Computed values

With r²SCAN, we obtain for Zr substituting for Rh at the Σ5 (310)[001] symmetric tilt grain boundary in CsCl-type RhAl (substituting for Rh 2.1 Å from the boundary plane, one solute atom per 0.84 nm²) (remark: not checked against measurements) a ΔE_seg from a substitutional site in bulk RhAl (negative = attractive) of -1.49 eV.

With r²SCAN, we obtain for Cu on the Rh site at the coincidence interface between RhAl(110) and O-terminated α-quartz SiO₂(0001) (substituting for Rh 1.4 Å from the interface plane, one solute atom per 1.25 nm², matched at 10:6 surface cells, rotated by 0°, SiO2 strained by 0.9% and -1.1%) (remark: not checked against measurements; an idealized interface, with no sites tried inside the SiO2; the partner has distorted) a ΔE_seg from a substitutional site in bulk RhAl (negative = attractive) of -1.38 eV.